Crystal & Space group & System & Functional & Remark & Ionization potential [eV] \\
\hline
HgS₂Zn & No. 160 & (11-20) surface, thickness t = 5.9 Å & LDA & - & 6.03 \\
F₆GeLiRb & No. 149 & (11-20) surface, thickness t = 10.4 Å & r2SCAN+D3(BJ) & - & 7.19 \\
RbScTe₂ & No. 166 & (11-20) surface, thickness t = 10.6 Å & HISS & - & 4.72 \\
Bi₂Co₂ScTa & No. 31 & (100) surface, thickness t = 4.3 Å & HLE16 & - & 4.57 \\
InN₃Sc₂ & No. 63 & (001) surface, thickness t = 6.8 Å & TASK & - & 3.83 \\
LiPdScSn & No. 216 & (110) surface, thickness t = 4.6 Å & HISS+SOC & - & 3.02 \\
AgLaOSe & No. 129 & (100) surface, thickness t = 6.1 Å & r2SCAN+D4 & - & 3.69 \\
BiKSSe & No. 160 & (11-20) surface, thickness t = 4.2 Å & HSE06 & - & 4.95 \\
zircon-type O₄VYb & - & (110) surface, thickness t = 9.9 Å & MS-PBEl & doubtful; 4f levels left out & 7.69 \\
FeSe₂Tl & No. 12 & (100) surface, thickness t = 5.1 Å & HSE06 & doubtful & 4.71 \\
Ca₅O₆Zn & No. 12 & (010) surface, thickness t = 5.0 Å & HISS & - & 3.97 \\
Ba₂CaO₆Te & - & (110)-oriented slab, slab thickness of about 12 Å & HISS+SOC & - & 7.05 \\